## CsCl-type RhGa, neutral Ga vacancy, 32-atom cell
DFT (PBEsol) results
DOS within ~0.4 eV of EF: 0.250 states/eV per atom

## Ni5AlSe2 [I4/mmm]
rev-vdW-DF2 results
DOS within ~0.4 eV of EF: 0.579 states/eV per atom

## La4AsPSe2 [C2, No. 5]
HISS results
DOS within ~0.4 eV of EF: 0.316 states/eV per atom

## Ta5Mo4 [P-3m1]
BEEF-vdW results
DOS within ~0.4 eV of EF: 0.821 states/eV per atom

## full-Heusler LiRhGa2
DFT-LDA results
DOS within ~0.4 eV of EF: 0.372 states/eV per atom

## gupeiite (Fe3Si)
WC results
DOS within ~0.4 eV of EF: 0.929 states/eV per atom
near-EF spin polarization: 23.67 %
maximum site-projected spin moment: 2.441 μB
observed: ordered moment 2.15 μB (Cu2MnAl type, for Fe, Fe II site)

## Sr2MgRh4Ge3 [P-4m2]
optPBE-vdW results
DOS within ~0.4 eV of EF: 0.438 states/eV per atom

## intermetallic Ru2RhCoAl4 [R-3m, No. 166], neutral antisite Al on the Rh sublattice, 32-atom cell
r²SCAN+rVV10 results
DOS within ~0.4 eV of EF: 0.293 states/eV per atom